DFT results

HSE06 on r2SCAN geometries run on amorphous indium gallium zinc oxide with an atomic ratio of In:Ga:Zn = 2:1:3, Zn atom (bonded to 4 O; to 5 O without the defect; 2.94 Å from the defect) at an O vacancy holding one H (charge -1; as H on metal; the missing O was bonded to 2 In and 2 Zn; nearest metals In at 1.4 Å, In at 2.3 Å, Zn at 2.4 Å, Zn at 3.1 Å and Zn at 3.1 Å) (remark: such values missed their lab check; a learned potential made the glass; it may ionize in a larger cell; metals trap two of the electrons, and in HSE06 such forms are almost never as stable as charge +1) finished: electric quadrupole interaction constant C_Q(⁶⁷Zn) = -17.5 MHz
LAK on r2SCAN geometries run on Ga-Zn-O in the amorphous phase (Ga:Zn at. ratio 1:1), Zn atom (bonded to 4 O and 1 H; to 4 O without the defect; 1.78 Å from the defect) at an O vacancy holding one H (charge +1; as H on metal; the missing O was bonded to 1 Ga and 2 Zn; nearest metals Zn at 1.6 Å, Zn at 1.9 Å, Ga at 2.8 Å, Ga at 3.2 Å and Ga at 3.4 Å) (remark: such values missed their lab check; a learned potential made the glass; includes a lasting rearrangement of the glass) finished: electric quadrupole interaction constant C_Q(⁶⁷Zn) = -16.9 MHz
r2SCAN with semicore states run on In-Zn-O in the amorphous phase (In:Zn at. ratio 1:3), Zn atom (bonded to 4 O at 1.90 to 2.03 Å) (the 4th highest in coupling of 4 such), defect-free quenched configuration #5 (remark: such values missed their lab check; a learned potential made the glass) finished: electric quadrupole interaction constant C_Q(⁶⁷Zn) = -23.5 MHz
HSE06 on r2SCAN geometries run on amorphous Ga-Zn oxide (Ga:Zn = 1:2), Zn atom (bonded to 4 O; 3.47 Å from the defect) at interstitial H (charge -1; as a hydroxyl; nearest metals Ga at 2.3 Å, Ga at 2.5 Å, Ga at 2.5 Å, Zn at 3.0 Å and Zn at 3.5 Å) (remark: such values missed their lab check; a learned potential made the glass; metals trap two of the electrons, and in HSE06 such forms are almost never as stable as charge +1) finished: electric quadrupole interaction constant C_Q(⁶⁷Zn) = 35.6 MHz
HSE06 on r2SCAN geometries run on Ga-Zn-O in the amorphous phase (Ga:Zn at. ratio 1:5), Zn atom (bonded to 3 O and 1 H; to 4 O without the defect; 1.88 Å from the defect) at an O vacancy holding two H (charge 0; as two H on metals; the missing O was bonded to 1 Ga and 3 Zn; nearest metals Zn at 1.6 Å, Ga at 2.0 Å, Zn at 2.2 Å, Zn at 2.3 Å and Ga at 3.3 Å) (remark: such values missed their lab check; a learned potential made the glass) finished: electric quadrupole interaction constant C_Q(⁶⁷Zn) = 27.0 MHz
DFT (r2SCAN) run on Ga-Zn-O in the amorphous phase (Ga:Zn at. ratio 2:1), Zn atom (bonded to 5 O; 2.48 Å from the defect) at interstitial H (charge -1; as H on metal; nearest metals Ga at 1.6 Å, Zn at 2.5 Å, Zn at 3.0 Å, Zn at 3.1 Å and Zn at 3.2 Å) (remark: such values missed their lab check; a learned potential made the glass; usually not the lowest form at this charge) finished: electric quadrupole interaction constant C_Q(⁶⁷Zn) = 27.1 MHz, η (EFG) = 0.42
HSE06 on r2SCAN geometries run on InGaZnO4 in the amorphous state, Zn atom (bonded to 4 O; 2.96 Å from the defect) at an O vacancy holding one H (charge -1; as H on metal; the missing O was bonded to 2 Ga and 1 Zn; nearest metals Ga at 1.4 Å, Zn at 1.9 Å, Ga at 2.3 Å, Ga at 3.0 Å and Zn at 3.4 Å) (remark: such values missed their lab check; a learned potential made the glass; it may ionize in a larger cell; metals trap two of the electrons, and in HSE06 such forms are almost never as stable as charge +1) finished: electric quadrupole interaction constant C_Q(⁶⁷Zn) = 18.9 MHz
DFT (r2SCAN) run on amorphous In-Zn oxide (In:Zn = 2:1), Zn atom (bonded to 4 O; 3.67 Å from the defect) at an O vacancy holding one H (charge -1; as H on metal; the missing O was bonded to 2 In and 2 Zn; nearest metals Zn at 1.8 Å, In at 1.8 Å, Zn at 2.3 Å, In at 2.3 Å and Zn at 3.3 Å) (remark: such values missed their lab check; a learned potential made the glass; the structure isn't a minimum in HSE06; it may ionize in a larger cell; metals trap two of the electrons, and in HSE06 such forms are almost never as stable as charge +1) finished: electric quadrupole interaction constant C_Q(⁶⁷Zn) = -20.2 MHz, η (EFG) = 0.84
HSE06 on r2SCAN geometries run on In-Zn-O in the amorphous phase (In:Zn at. ratio 1:5), Zn atom (bonded to 3 O and 1 H; to 4 O without the defect; 1.67 Å from the defect) at an O vacancy with one H 2.3 Å away (charge -1; as H on metal; the missing O was bonded to 1 In and 4 Zn; the metals nearest to the vacant site are Zn at 1.5 Å, Zn at 1.7 Å, Zn at 2.0 Å, Zn at 2.4 Å and In at 2.4 Å) (remark: such values missed their lab check; a learned potential made the glass; it may ionize in a larger cell; metals trap two of the electrons, and in HSE06 such forms are almost never as stable as charge +1) finished: electric quadrupole interaction constant C_Q(⁶⁷Zn) = 20.4 MHz
LAK on r2SCAN geometries run on In-Zn-O in the amorphous phase (In:Zn at. ratio 1:2), Zn atom (bonded to 3 O and 1 H; to 3 O without the defect; 1.70 Å from the defect) at an O vacancy holding one H (charge +1; as H on metal; the missing O was bonded to 1 In and 3 Zn; nearest metals Zn at 1.9 Å, Zn at 2.0 Å, In at 2.3 Å, Zn at 2.6 Å and Zn at 3.4 Å) (remark: such values missed their lab check; a learned potential made the glass; the sign means little, as η is near 1) finished: electric quadrupole interaction constant C_Q(⁶⁷Zn) = 26.5 MHz
DFT (r2SCAN) run on amorphous indium gallium zinc oxide with an atomic ratio of In:Ga:Zn = 1:3:6, Zn atom (bonded to 5 O; 3.90 Å from the defect) at an O vacancy holding one H (charge +1; as H on metal; the missing O was bonded to 1 In, 1 Ga and 2 Zn; nearest metals Zn at 1.9 Å, Zn at 2.0 Å, Ga at 2.4 Å, In at 2.4 Å and Zn at 2.9 Å) (remark: such values missed their lab check; a learned potential made the glass) finished: electric quadrupole interaction constant C_Q(⁶⁷Zn) = 17.0 MHz, η (EFG) = 0.74
HSE06 on r2SCAN geometries run on amorphous indium gallium zinc oxide with an atomic ratio of In:Ga:Zn = 2:1:2, Zn atom (bonded to 5 O; 3.54 Å from the defect) at interstitial H (charge +1; as a hydroxyl; nearest metals Zn at 2.4 Å, In at 2.7 Å, In at 2.7 Å, In at 2.8 Å and Zn at 2.9 Å) (remark: such values missed their lab check; a learned potential made the glass) finished: electric quadrupole interaction constant C_Q(⁶⁷Zn) = 35.3 MHz
r2SCAN with semicore states run on amorphous indium gallium zinc oxide with an atomic ratio of In:Ga:Zn = 1:3:2, Zn atom (bonded to 4 O at 1.94 to 2.04 Å), defect-free quenched configuration #8 (remark: such values missed their lab check; a learned potential made the glass) finished: electric quadrupole interaction constant C_Q(⁶⁷Zn) = 15.0 MHz